Crystal & Case & Theory & Remark & Electron affinity χ [eV] \\
\hline
ZrSSe & sheet & GGA-PBE & - & 5.19 \\
Mo2S3Se & sheet, -1.5% uniaxial strain along a shortest lattice vector & r2SCAN meta-GGA & doubtful & 4.00 \\
ZnCl2 & sheet, +2% biaxial strain in its plane & r²SCAN+D3(BJ) & - & 2.99 \\
In4Se3S & sheet, +0.8% biaxial strain in its plane & GGA-PBE & doubtful & 4.62 \\
ZrS$_2$ & sheet & DFT-LDA & - & 5.59 \\
SrSnF$_2$I$_2$ & sheet & GGA-PBEsol & doubtful & 3.97 \\
GaGe$_2$SbS$_5$ & sheet, constrained to the ScGe$_2$SbS$_5$ lattice & GGA-PBEsol & doubtful & 4.73 \\
ordered Zn$_{0.5}$Cd$_{0.5}$PS$_3$ & sheet, ε$_{biax}$ = +1% in plane & GGA-PBE & - & 4.33 \\
WMo2S4TeSe & sheet, -1.5% biaxial strain in its plane & PBE0@PBE & doubtful & 2.87 \\
ordered W$_{0.5}$Mo$_{0.5}$SSe & sheet, ε$_{biax}$ = -0.8% in plane & GGA-PBEsol & - & 3.75 \\
ordered WS$_{0.5}$Se$_{1.5}$ & sheet, uniaxial strain of +1.6% in the sheet plane, transverse to the shortest primitive vector, no Poisson relaxation & HSE06@PBE & doubtful & 3.63 \\
PtTe$_2$ & sheet & GGA-PBEsol & - & 4.06 \\
WS$_2$ & sheet & GGA-PBE & - & 3.91 \\
ordered InTe$_{0.5}$Se$_{0.5}$ & sheet & GGA-PBEsol & doubtful & 4.36 \\
AuCuO$_4$Br$_2$ & sheet & LDA+U & - & 6.14 \\
SnSeTe & sheet & r2SCAN meta-GGA & - & 5.24 \\